Simulation summary

alpha-germanium telluride (space group R3m, no. 160), (10-10) biaxial strain, ε = -2.4%; PBEsol; energy relative to the unstrained cell 5.005 meV/atom; mean in-plane stress, positive in tension -1.669 GPa
In2Sc3Y2N7 (space group R3m, no. 160), (0001) biaxial strain, ε = +0.5%; PBEsol; strain normal to the (0001) plane -0.275 %
CoMn3B4 (space group Pm, no. 6); PBEsol; mean distance from the Mn site to its 7 nearest neighbours 2.143 Å
CuPt-ordered AlGaAs2, at 2 GPa; MACE-MPA-0 (machine-learned potential) (remark: without LO-TO splitting); highest zone-center phonon 343 cm-1
Al2Ga3InAs6 (space group P3m1, no. 156), biaxially strained by +1% in the (11-20) plane, cell otherwise fixed; HSE06@PBE; theoretical smallest direct gap 0.886 eV
SrAl2TiO6 (space group R32); AM05 (remark: doubtful); electron effective mass 1.50 m_e
ScInO3 (space group P63/mmc, no. 194), (0001) biaxial strain, ε = -0.5%; PBEsol; lattice constant a 3.408 Å; lattice constant c 12.56 Å; density 5.464 g/cm³; mean distance to the nearest neighbour 2.075 Å; shortest distance from In to its first shell of neighbours 2.221 Å; longest distance from In to its first shell of neighbours 2.221 Å
Hf2SrBaO6 (space group Fm-3m, no. 225); PBEsol; electron effective mass 0.46 m_e